Calculated properties

Within r²SCAN+D3(BJ), monoclinic PdNb2S4Se2 (C2/m) (uniaxial strain ε = +1% along [010]) is found to have an electronic DOS in a window of about ±0.2 eV centered on the Fermi energy of 0.168 states/eV per atom, a strain energy of 0.978 meV/atom and a uniaxial normal stress (compression negative) of 1.502 GPa.
As measured, unstrained Sr2Ta2O7 (Cmcm) has a band gap of 4.5 eV. Within RS-DDH, orthorhombic Sr2Ta2O7 (strontium pyrotantalate) (Cmcm) ([100]–[001] shear strain: +2.25%) is found to have a theoretical energy band gap of 5.15 eV.
Within r²SCAN, tetragonal KLiMgS2 (I-4m2) is found to have a hole effective mass (harmonic mean over directions) of 1.183 m_0.
Within N12, tetragonal AgAuAl2S4 (I-4) (remark: doubtful) is found to have a hole effective mass (harmonic mean over directions) of 0.933 m_0.